Simulation summary

When rhombohedral TiBiRu2O6 (#146) is calculated with MACE-MPA-0 (machine-learned potential), the ΔH_f is -1.54 eV atom⁻¹. When a neutral tungsten-on-hafnium antisite defect (W_Hf) (6-fold site) in trigonal HfWN2 (#143) (36-atom cell, from the pure elements) is calculated with SevenNet-l3i5 (machine-learned potential), the defect formation energy is 2.85 eV. When rhombohedral SnSi7GeC7 (#160) is calculated with DFT (LDA), the bulk modulus B_0 is 181 GPa. When a sheet of WSSe (P3m1) (1 layer) is calculated with DFT-PBEsol (remark: doubtful), the ionisation energy is 5.80 eV. We ran optB88-vdW on RuCoSi2 (P21) (remark: doubtful: it includes the strain energy of another functional's geometry) and found that its ΔH_f is -0.43 eV atom⁻¹. When a copper-on-zinc substitution (Cu_Zn) in trigonal CaZn2Sb2 (#164) (1 in 12) is calculated with DFT-r2SCAN, the substitution energy is 0.52 eV. We ran DFT (LDA) on β-Li2SO4(001) surface (#14) (8.0 Å film) and found that its electron affinity is 1.59 eV. We ran DFT-r2SCAN on cubic Au (#225) and found that its electronic DOS in a window of about ±0.2 eV centered on the Fermi energy is 0.270 states/eV per atom and its Fermi-surface average of v_F is 14.27 10⁵ m/s.